r2SCAN+rVV10 run on Sr3BiS4 (I4/mmm) finished: imaginary part of the interband dielectric function at 0.5 eV = 1.4, imaginary part of the interband dielectric function at 0.75 eV = 0.42, imaginary part of the interband dielectric function at 1 eV = 0.22, imaginary part of the interband dielectric function at 1.25 eV = 0.11, imaginary part of the interband dielectric function at 1.5 eV = 0.07, imaginary part of the interband dielectric function at 2 eV = 0.04
r2SCAN meta-GGA run on NbRh6In5 (Cmmm) finished: imaginary part of the interband dielectric function at 0.5 eV = 29, imaginary part of the interband dielectric function at 0.75 eV = 18, imaginary part of the interband dielectric function at 1 eV = 27, imaginary part of the interband dielectric function at 1.25 eV = 30, imaginary part of the interband dielectric function at 1.5 eV = 24, imaginary part of the interband dielectric function at 2 eV = 27
r2SCAN meta-GGA run on Sc2InAl (Pmmm) finished: imaginary part of the interband dielectric function at 3 eV = 15, imaginary part of the interband dielectric function at 5 eV = 11
r2SCAN meta-GGA run on Mg3Ni2Ga3 (Cmcm) finished: imaginary part of the interband dielectric function at 3 eV = 15, imaginary part of the interband dielectric function at 5 eV = 4.8
r2SCAN meta-GGA run on BaCo2Ga6Al3 (P6/mmm) finished: imaginary part of the interband dielectric function at 0.5 eV = 4.4, imaginary part of the interband dielectric function at 0.75 eV = 5.5, imaginary part of the interband dielectric function at 1 eV = 16, imaginary part of the interband dielectric function at 1.25 eV = 27, imaginary part of the interband dielectric function at 1.5 eV = 31, imaginary part of the interband dielectric function at 2 eV = 35
r2SCAN meta-GGA run on La2PtSn2 (C2/m) finished: imaginary part of the interband dielectric function at 3 eV = 13, imaginary part of the interband dielectric function at 5 eV = 9.1
r2SCAN meta-GGA run on BaRu4As12 (Im-3) finished: imaginary part of the interband dielectric function at 3 eV = 23, imaginary part of the interband dielectric function at 5 eV = 13
r2SCAN meta-GGA run on Mo2N (P63/mmc) finished: imaginary part of the interband dielectric function at 0.5 eV = 15, imaginary part of the interband dielectric function at 0.75 eV = 19, imaginary part of the interband dielectric function at 1 eV = 14, imaginary part of the interband dielectric function at 1.25 eV = 19, imaginary part of the interband dielectric function at 1.5 eV = 27, imaginary part of the interband dielectric function at 2 eV = 21